Computed values

the gas-phase dissociative electron attachment e⁻ + RhMeF → RhMe⁻ + F
functional: ωB97M-V//ωB97X-D3(BJ)
remark: not checked against measurements
thermodynamic threshold energy at 0 K: 3.08 eV

the gas-phase dissociative ionization e⁻ + GaF2 → GaF + F⁺ + 2 e⁻
functional: B2GP-PLYP-D3(BJ)//ωB97X-D3(BJ)
remark: not checked against measurements
thermodynamic threshold energy at 0 K: 20.29 eV

gas-phase dissociative ionization e⁻ + MnMe → Mn + CH3⁺ + 2 e⁻
functional: CCSD(T)//ωB97X-D3(BJ)
remark: not checked against measurements; a ground state's spin is unsure
thermodynamic threshold energy at 0 K: 11.13 eV

gas-phase DEA reaction TiOCl + e⁻ → TiCl⁻ + O
functional: PBE0-D3(BJ)//ωB97X-D3(BJ)
remark: not checked against measurements
thermodynamic threshold energy at 0 K: 5.76 eV

gas-phase dissociative ionization e⁻ + InMePh → InPh⁺ + CH3 + 2 e⁻
functional: B2GP-PLYP-D3(BJ)//ωB97X-D3(BJ)
remark: not checked against measurements
thermodynamic threshold energy at 0 K: 8.25 eV

the gas-phase dissociative ionization e⁻ + ZnCl2(NMe3) → ZnCl(NMe3)⁺ + Cl + 2 e⁻
functional: B2GP-PLYP-D3(BJ)//ωB97X-D3(BJ)
remark: not checked against measurements
thermodynamic threshold energy at 0 K: 10.34 eV

gas-phase dissociative ionization e⁻ + ZrCp(OH)3 → ZrCp(OH)2⁺ + OH + 2 e⁻
functional: r2SCAN-D4//ωB97X-D3(BJ)
remark: not checked against measurements
thermodynamic threshold energy at 0 K: 10.93 eV

gas-phase dissociative electron attachment e⁻ + HfH(NMe2)3 → HfH(NMe2)2⁻ + NMe2
functional: ωB97M-V//ωB97X-D3(BJ)
remark: not checked against measurements
thermodynamic threshold energy at 0 K: 4.28 eV

gas-phase dissociative ionization e⁻ + GeH2(PMe3) → GeH(PMe3) + H⁺ + 2 e⁻
functional: r2SCAN-D4//ωB97X-D3(BJ)
remark: not checked against measurements
thermodynamic threshold energy at 0 K: 16.47 eV

gas-phase ion-pair formation e⁻ + MgCp(NCO) → Mg(NCO)⁺ + Cp⁻ + e⁻
functional: ωB97M-V//ωB97X-D3(BJ)
remark: not checked against measurements
thermodynamic threshold energy at 0 K: 9.55 eV

gas-phase DI channel e⁻ + AgCl(CO) → 2e⁻ + Ag(CO)⁺ + Cl
functional: ωB97M-V//ωB97X-D3(BJ)
remark: not checked against measurements
thermodynamic threshold energy at 0 K: 10.58 eV

electron-impact ion-pair formation from gas-phase MoOBr giving MoBr⁺ and O⁻
functional: PBE0-D3(BJ)//ωB97X-D3(BJ)
remark: not checked against measurements
thermodynamic threshold energy at 0 K: 12.62 eV

dissociative (e,2e) reaction of gas-phase TeI4 leading to neutral TeI3 and the I⁺ ion
functional: ωB97M-V//ωB97X-D3(BJ)
remark: not checked against measurements
thermodynamic threshold energy at 0 K: 11.28 eV

EI fragmentation of gaseous Fe(C6H6) to Fe⁺ (Fe(C6H6) + e⁻ → Fe⁺ + C6H6 + 2e⁻)
functional: ωB97M-V//ωB97X-D3(BJ)
remark: not checked against measurements; spin-contaminated; a ground state's spin is unsure
thermodynamic threshold energy at 0 K: 8.36 eV

gas-phase dissociative ionization e⁻ + AlMe(CF3) → AlMe + CF3⁺ + 2 e⁻
functional: PBE0-D3(BJ)//ωB97X-D3(BJ)
remark: not checked against measurements
thermodynamic threshold energy at 0 K: 10.95 eV

the gas-phase ion-pair formation e⁻ + MoOS2 → MoOS⁺ + S⁻ + e⁻
functional: PBE0-D3(BJ)//ωB97X-D3(BJ)
remark: not checked against measurements
thermodynamic threshold energy at 0 K: 10.43 eV